Simulation summary

r2SCAN predicts that selenium at the arsenic position (Se_As) (site 2 of 2) in trigonal InGa2P2As (P3m1) (1 out of 6) has a theoretical max. energy gap near E_F of 0.796 eV and a theoretical ε(lowest unoccupied) − ε(highest occupied) of 0.000 eV. HSE06 predicts that SrMoGeO5 (C2/c) has a theoretical max. energy gap near E_F of 1.861 eV, a theoretical ε(lowest unoccupied) − ε(highest occupied) of 1.206 eV and a maximum site-projected spin moment of 1.221 μ_B. r2SCAN+rVV10 predicts that monoclinic KLaSiSe4 (P21) has a theoretical max. energy gap near E_F of 2.632 eV and a theoretical ε(lowest unoccupied) − ε(highest occupied) of 2.632 eV. HSE06 predicts that a neutral missing vanadium atom (Va_V) in CrVO4-type PVO4 (Cmcm) (36-site supercell) (remark: not the ground state; doubtful) has a theoretical max. energy gap near E_F of 2.092 eV. PBEsol+D3(BJ) gives monoclinic Cd3Zn3S2Se4 (Pm) a theoretical max. energy gap near E_F of 0.621 eV and a theoretical ε(lowest unoccupied) − ε(highest occupied) of 0.621 eV. HSE06 gives the neutral helium interstitial (He_i) in triclinic GaAsS3Se (P1) (36-site supercell) a theoretical max. energy gap near E_F of 2.511 eV and a theoretical ε(lowest unoccupied) − ε(highest occupied) of 2.511 eV. vdW-DF2 predicts that N substituting for O (next to 1 Hf and 1 Zr) in Ba3Hf2ZrO9 (P-3m1) (1 in 18) has a theoretical max. energy gap near E_F of 1.883 eV and a theoretical ε(lowest unoccupied) − ε(highest occupied) of 0.000 eV. DD-RSH-CAM gives tellurium at the chlorine position (Te_Cl) (2-fold site) in triclinic H4CdCN2OCl2 (P-1) (1 out of 8) (remark: doubtful) a theoretical max. energy gap near E_F of 3.049 eV.